compound & symmetry & system & theory & remark & surface energy [J/m²] \\
\hline
Se2S & C2 & (11-1) surface & r²SCAN+rVV10 & - & 0.2 \\
Y-Pd-Cu-Au compound YPd2Cu6Au4 & Immm & (110) facet & r2SCAN & - & 1.3 \\
PbSnP4N8(010) slab & Pc & - & r²SCAN+rVV10 & - & 1.4 \\
ordered WSe1.5S0.5(001) slab & Cmce & - & r2SCAN & - & 0.0 \\
Mg9Sb2Te6(001) slab & P-42m & - & r²SCAN+rVV10 & - & 0.5 \\
TaW3 & Fm-3m & (110) surface & r2SCAN & - & 3.4 \\
Ti-Ta-Re-Pd compound Ti3Ta2Re4Pd & P4/mmm & (115) facet & r2SCAN & - & 2.9 \\
Ag3Sn2Si3P6(211) slab & I-43m & - & r²SCAN+rVV10 & may be polar & 1.1 \\
Ni-Pd-Pt compound Ni2Pd2Pt5 & I4/mmm & (109) facet & r2SCAN & - & 1.7 \\
Cs2ZnSe2 (cesium zinc selenide) & I4/mmm & (211) facet & r²SCAN+rVV10 & perhaps lowered by a distortion & 0.2 \\
CaY6TcSi8O28(110) slab & P1 & - & r2SCAN & - & 1.2 \\
Sc-Pt-Al compound Sc2Pt5Al & Pbam & (100) facet & r2SCAN & - & 1.7 \\
LaNiSi2 (lanthanum nickel silicide) & Cmcm & (131) facet, treated as non-magnetic & LDA & - & 1.5 \\
Ba2Pt3Ag6Cd8 & R-3m & (11-23) surface & r2SCAN & - & 0.8 \\
K2CuNbSe4 (potassium copper niobium selenide) & Fddd & (013) facet & r²SCAN+rVV10 & - & 0.3 \\
Ca2GeO4 (dicalcium germanate) & Pbam & (001) facet & r2SCAN & - & 0.8 \\
Y4In2Se7 (yttrium indium selenide) & P2_1/m & (001) facet & r²SCAN+rVV10 & - & 0.1 \\
CaAg3HfTa3O12 & R3c & (10-11) surface & r2SCAN & - & 1.1 \\
Hg10TcSiSe4S8 & P1 & (110) surface & r²SCAN+rVV10 & perhaps lowered by a distortion & 0.3 \\
KNa11Rh6F36 (potassium sodium rhodium fluoride) & R3 & (0001) facet & r2SCAN & may be polar & 0.3 \\
Ti3V5Co8Cu3Si8 & Pmm2 & (001) surface, no spin & r2SCAN & may be polar & 2.5 \\
Hf3AgTe & Cmcm & (010) surface & r²SCAN+rVV10 & - & 0.6 \\
KCuHfSe3 & P21/m & (101) surface & r2SCAN & - & 0.4 \\
Ba2SrAs4 & Fdd2 & (100) surface & r²SCAN+rVV10 & - & 0.6 \\
Ag4Ga3AlTe8 (silver gallium aluminum telluride) & P-4 & (110) facet & r²SCAN+rVV10 & - & 0.4 \\
HfTcSi2 (hafnium technetium silicide) & Pbam & (001) facet & r2SCAN & - & 1.9 \\
Hf-Au compound HfAu & Cmcm & (110) facet & r2SCAN & - & 1.7 \\
TiVO4 & C2/m & (010) surface & r²SCAN+U+rVV10 & - & 1.0 \\
Lu2WO6 & P2/c & (013) surface & r2SCAN & may be polar & 1.2 \\
CuTcO4 (copper technetium oxide) & P3_121 & (01-12) facet & r²SCAN+U & - & 0.2 \\
Ag5Pb3Zn8In(AsO4)12(100) slab & C2 & - & r2SCAN & - & 0.8 \\
Y-Pt-Cu-Au compound YPt4Cu6Au2 & Immm & (001) facet & r2SCAN & - & 1.4 \\